solid Ru(C12H13)(C5Me5) (C12H13 has SMILES CC1(C)C=CC=C2C=CC=C[C-]21), molecular crystal, space group P21/c, 4 formula units per primitive cell; r2SCAN-D4//rev-vdW-DF2 (remark: the same calculation in rev-vdW-DF2 missed its lab check on differences between like compounds); sublimation energy excluding zero-point and thermal contributions 101.9 kJ mol⁻¹; sublimation enthalpy at 298 K, estimated as the static lattice energy magnitude minus 2RT 96.9 kJ mol⁻¹; DFT-D4 dispersion term in the electronic sublimation energy 76.2 kJ mol⁻¹
solid Sn(C7H5O2)(Me)3 (C7H5O2 has SMILES O=c1cccccc1[O-]), molecular crystal, space group P21/c, 4 formula units per primitive cell; rev-vdW-DF2 (remark: this method missed its lab check on differences between like compounds; this functional's sublimation energies depend on the pseudopotentials); sublimation energy excluding zero-point and thermal contributions 101.6 kJ mol⁻¹; sublimation enthalpy at 298 K, estimated as the static lattice energy magnitude minus 2RT 96.6 kJ mol⁻¹; cohesive energy of the crystal relative to unrelaxed molecules 105.0 kJ mol⁻¹; ΔE_relax (isolated molecule, crystal geometry → optimized geometry) -3.5 kJ mol⁻¹